Calculated properties

A pair made of a nitrogen-for-oxygen substitution and a hydrogen interstitial defect in orthorhombic HfO2 (hafnium oxide) (space group Pca2_1, #29) (charge -1, spin 1/2, on the O site with 3 Hf at a mean 2.10 Å, about C1 symmetry, nucleus: Hf with 7 O at 2.06 to 2.26 Å, with the most spin) was studied in DD-PBE0 on HSE06 geometries (remark: hardly checked against measurements for such a metal; this charge is never the stable one; the electron may be partly the host's own; the orbital term is left out, and may be large; the isotropic part lacks core polarization), where its Hf-177 isotropic HFCC equals -2.92 MHz and its ¹⁷⁷Hf dipolar HFC A_dip (A∥ = A_iso + 2A_dip) equals 9.39 MHz.